Mg3 S4 Se4 Zn5 (Pm, No. 6), +1.5% uniaxial strain parallel to [010] / SCAN / calculated band gap Eg 2.46 eV
Al1 B3 P4 (Imm2, No. 44) / PBE+D3(BJ) (remark: doubtful) / D(E) averaged from about 0.2 eV below to about 0.2 eV above EF 0.050 states/eV per atom
Ca1 I8 Pb3, 2D form / DFT-PBEsol / calculated Eg^dir 3.032 eV
Cd1 Co1 Mg4 O6 (P-3m1, No. 164) / PET-OMat-S (machine-learned potential) (remark: without LO-TO splitting) / highest optical phonon frequency at Γ 632 1/cm